Calculated properties

According to r2SCAN, the (10-12)[1-210] symmetric tilt grain boundary in hcp Ru (pulled along its normal at 0 K with the lateral lattice held, 32-site bicrystal 2.7 Å across at its narrowest with boundaries 13 Å apart, 450 eV cutoff, strain counted from the clean bicrystal's length) has a distance between the Ru-Ru neighbours that the load stretches most (at the highest stress) of 3.57 Å, a radius of the largest void, to the nearest nucleus (at the highest stress) of 1.9 Å and a largest lateral slip between neighbouring atoms (at the highest stress) of 0.2 Å. At the r2SCAN level, RuAl (ruthenium aluminide) (Pm-3m) (one-dimensional strain normal to (100), laterally clamped) (remark: run without spin, though a magnetic state lies lower at the highest stress) shows a d(Ru–Ru) (most elongated Ru–Ru bond, tensile strain ε = 15%) of 3.428 Å.